DFT results

With r2SCAN-D4//ωB97X-D3(BJ), we obtain for the gas-phase dissociative electron attachment e⁻ + GaH2(OMe) → GaH2 + OCH3⁻ (remark: not checked against measurements) a thermochemical threshold at 0 K of 2.41 eV. With r2SCAN-D4//ωB97X-D3(BJ), we obtain for the gas-phase reaction e + SiH₂(NCO) → NCO⁺ + SiH₂ + 2e (remark: not checked against measurements) a thermochemical threshold at 0 K of 15.99 eV. Calculations on the gas-phase DEA reaction Nb(O)H₃ + e⁻ → NbH₃⁻ + O with PBE0-D3(BJ)//ωB97X-D3(BJ) (remark: not checked against measurements) yield a thermochemical threshold at 0 K of 6.32 eV. With r2SCAN-D4//ωB97X-D3(BJ), we obtain for the gas-phase dissociative ionization e⁻ + InF3(py) → InF3⁺ + pyridine + 2 e⁻ (py: pyridine) (remark: not checked against measurements) a thermochemical threshold at 0 K of 14.17 eV. Calculations on the gas-phase DEA reaction SiHFI + e⁻ → SiHF⁻ + I with ωB97M-V//ωB97X-D3(BJ) (remark: not checked against measurements) yield a thermochemical threshold at 0 K of 1.07 eV. With CCSD(T)//ωB97X-D3(BJ), we obtain for dissociative electron ionisation of an isolated CF₃CF₂CH₃ molecule giving neutral CF₃CF₂CH₂, H⁺ and 2 outgoing electrons (parent molecule: 1,1,1,2,2-pentafluoropropane) a thermochemical threshold at 0 K of 18.07 eV. With CCSD(T)//ωB97X-D3(BJ), we obtain for the electron-attachment-induced cleavage of vapor-phase SeCl₄ into neutral SeCl₃ and the atomic chlorine anion (remark: not checked against measurements) a thermochemical threshold at 0 K of -1.65 eV. With B2GP-PLYP-D3(BJ)//ωB97X-D3(BJ), we obtain for the gas-phase dissociative electron attachment e⁻ + B(OMe)2 → B(OMe) + OCH3⁻ (remark: not checked against measurements) a thermochemical threshold at 0 K of 2.18 eV.